cubic PbLa₂O₄ (space group Fd3̄m); hybrid DFT (HSE06); density: 6.637 g/cm³; mean distance to the nearest neighbour: 2.444 Å; lattice constant a: 10.32 Å; mean distance from the Pb site to its 4 nearest neighbours: 2.502 Å
orthorhombic iridium(IV) fluoride (space group Fdd2), at 5 gigapascals; CHGNet 0.3.0 (machine-learned potential); volume: 11.9 Å³ per atom
tetragonal NdIrInGa₄ (space group P4/mmm); SevenNet-l3i5 (machine-learned potential); elastic constant C44: 26.19 GPa; Poisson's ratio (Hill average): 0.357; longitudinal speed of sound in a polycrystal: 3.828 km/s; transverse speed of sound in a polycrystal: 1.804 km/s; elastic Debye temperature: 222.6 K
tetragonal gadolinium ditelluride (space group P4/nmm); mBEEF; spin polarisation near the Fermi level: -7.32 %; largest spin moment on one atom: 6.845 μB
hexagonal Rh₃Ir (space group P6₃/mmc); PBEsol+DMFT; largest lasting moment of a d shell in the paramagnet: 0.147 μB; largest instantaneous moment of a d shell: 1.312 μB; mass enhancement of the quasiparticles: 1.166
C10H16N2O3Se4 (space group C2/c); SCAN+rVV10; volume: 10.7 Å³ per atom
tetragonal BaCaMnO₄ (space group I4mm), in the BaSrMnO₄ lattice; mBJ; largest spin moment on one atom: 2.501 μB
Co2NiCu (space group P21/m); EAM (force field) (remark: without LO-TO splitting); highest zone-center phonon: 313 cm⁻¹
CrMnAs2 (space group Pmn21); hybrid DFT (HSE06) (remark: doubtful: it relaxed to a cell whose proportions differ from the given one's by over 8%); volume: 17.7 Å³ per atom
monoclinic ScBiSe₃ (space group P2₁/m); hybrid DFT (HSE06); volume: 28.7 Å³ per atom
trigonal Hf₂PdNi₃Al₂ (space group P3m1); PBEsol+DMFT; largest lasting moment of a d shell in the paramagnet: 0.045 μB; largest instantaneous moment of a d shell: 1.019 μB; mass enhancement of the quasiparticles: 1.078
tetragonal TiV₂Cu (space group P4mm), in the TiNb₂Cu lattice; DFT (r2SCAN); mean distance to the nearest neighbour: 2.712 Å; mean distance from the V site to its 14 nearest neighbours: 2.926 Å